According to r2SCAN with a full core hole, an O atom (neighbours Zn at 1.96 Å (which has 5 O), Zn at 1.99 Å (4 O), Zn at 2.00 Å (4 O), In at 2.21 Å (6 O)) in a-InGaZnO4 obtained at a quenching rate of 3 K ps⁻¹ (quenched structure 6, no defects, broadening of 1 eV, energy axis shifted so the ZnO peak matches experiment) (remark: not checked against measurements; a learned potential made the glass) has a peak cross-section of the O K-edge absorption (1st of 3 peaks) of 1.01 Mb, a peak cross-section of the O K-edge absorption (2nd of 3 peaks) of 0.76 Mb and a peak cross-section of the O K-edge absorption (3rd of 3 peaks) of 0.80 Mb.